hexagonal Pt5In (P-62m, No. 189), (0001)-plane biaxial strain: -1.6% by GGA-PBEsol → volume 15.5 Å³/atom
Nb4Cu3 (P6/mmm) by LDA+SOC → density of states within about 0.2 eV of the Fermi level 0.934 states/eV per atom
In2Al2PSb2As (C2) by HSE (remark: without LO-TO splitting) → highest zone-center phonon 388 cm-1
trigonal Pb2SrS3 (P-3m1, No. 164), at the lattice parameters of Ba2SrS3 by MS0 → calculated band gap 1.68 eV
YBrCl2 (P1) by LDA → lowest optical phonon at the zone centre (negative if imaginary) 42.01 cm⁻¹
tetragonal CoNiAl2 (P4/mmm, No. 123) by PET-OMat-S (machine-learned potential) → lowest optical phonon at the zone centre (negative if imaginary) 179.2 cm⁻¹
monoclinic Cu2NiSiO4 (P2/m, No. 10), uniaxial strain ε = -0.8% along [001] by GGA-PBEsol → volume 9.9 Å³/atom
tetragonal Mg2CdZn2S5 (I-4m2, No. 119) by r²SCAN → calculated smallest direct gap 2.814 eV
trigonal RbHgScF6 (P312, No. 149), uniaxial strain ε = +1.2% along [11-20] by r²SCAN → lattice constant a 5.887 Å, density 4.272 g/cm³, mean distance to the nearest neighbour 2.148 Å, shortest distance from Rb to its first shell of neighbours 2.832 Å, longest distance from Rb to its first shell of neighbours 2.845 Å, mean transverse strain -0.582 %
CuSn2 (Fm-3m) by r²SCAN (remark: doubtful) → density of states within about 0.2 eV of the Fermi level 0.473 states/eV per atom, mean Fermi velocity 11.12 10⁵ m/s
Al5P4Sb (Imm2) by r²SCAN → electron effective mass 0.33 m_e
Zr6MoSn (Pm-3) by HSE → formation energy -0.07 eV/atom
trigonal TlSbTeO6 (P312, No. 149) by GGA-PBEsol → formation energy -1.16 eV/atom
Ir2ZnAl (P4/mmm) by r²SCAN → resistivity at 300 K 2.9 μΩ cm
Mg3Cu2In (P4/mmm) by GGA-PBEsol → formation energy -0.08 eV/atom
tetragonal PtSe (P42/mmc, No. 131) by r²SCAN → elastic constant C33 271.8 GPa, elastic constant C44 18.48 GPa, Poisson's ratio (Hill average) 0.401, longitudinal speed of sound in a polycrystal 3.812 km/s, transverse speed of sound in a polycrystal 1.548 km/s, elastic Debye temperature 187.2 K
Hg3CdS2Se2 (Cmm2), on the lattice of Hg3ZnS2Se2 by LDA (remark: without LO-TO splitting) → highest zone-center phonon 301 cm-1
CsCl-type IrAl, (110)-plane biaxial strain: +1.5% by MACE-MPA-0 (machine-learned potential) (remark: without LO-TO splitting) → highest zone-center phonon 260 cm-1
BaSnWO6 (P312) by LDA → hole mass (harmonic mean over directions) 1.936 m_e, shear modulus (Hill average) 35.37 GPa, Young's modulus (Hill average) 94.17 GPa, elastic constant C11 201.6 GPa, elastic constant C12 115.7 GPa
rhombohedral barium hexafluoroiridate(IV) (R-3m, No. 166), (11-20)-plane biaxial strain: -1.5% by AM05+SOC → magnetic moment 0.05 μB/atom
Fr2Ag5AuS4 (C2/m) by PET-MAD-S 1.6 (machine-learned potential) (remark: doubtful: it relaxed to a cell whose proportions differ from the given one's by over 8%) → volume 31.7 Å³/atom
Zn2GaBiO6 (R3) by AM05 (remark: doubtful: the gap is so narrow that the bands may be inverted) → hole mass (harmonic mean over directions) 2.324 m_e
La6BiO12 (R-3) by r²SCAN → volume 16.6 Å³/atom
Sc5Ga3N8 (Pmmm) by r²SCAN → hole mass (harmonic mean over directions) 0.358 m_e